Calculated properties

trigonal Ni5Cu10C2 (space group #156) was studied in r²SCAN, where its formation energy equals 0.09 eV per atom.

trigonal AlSi3C3N (space group #156) was studied in HSE06, where its volume per atom equals 10.3 Å3/atom.

Within HSE06, triclinic La7Ti8Sb8O45(TeO3) (space group #1) is found to have a volume per atom of 13.5 Å3/atom.

The (13-3) facet of monoclinic MgZnBeTe3 (space group #9) was studied in r²SCAN+rVV10, where its specific surface energy equals 0.46 J/m^2.

orthorhombic MgAl6SiAs8 (space group #31) was studied in r²SCAN, where its volumetric mass density equals 3.67 g/cc, its ΔE vs. competing phases equals 15 meV/atom and its E_coh equals 3.74 eV per atom.

The (0001) facet of rhombohedral LiTaB3 (space group #166) was studied in r²SCAN+rVV10, where its specific surface energy equals 0.46 J/m^2.

triclinic S6O17 (space group #1) was studied in HSE06, where its calculated Eg^dir equals 4.51 eV.

orthorhombic LaNbO3 (space group #62) (spin polarization neglected) was studied in r²SCAN, where its volumetric mass density equals 7.02 g/cc, its E_coh equals 6.81 eV per atom and its DOS at the Fermi level equals 0.509 per eV per atom.